We ran r2SCAN meta-GGA on substitutional Si at the Ru site of the Σ5 (310)[001] symmetric tilt grain boundary in CsCl-type RuAl (on a Ru site at a distance of 0.6 Å from the grain boundary plane, 1 solute atom per 0.84 nm² of boundary) (remark: not checked against measurements) and found that its segregation energy from a substitutional site in bulk RuAl (negative if bound) is 0.08 eV.